First-principles data

LaSeCl (space group F-43m) by GW (G₀W₀@PBE) -> calculated minimum direct band gap 4.523 eV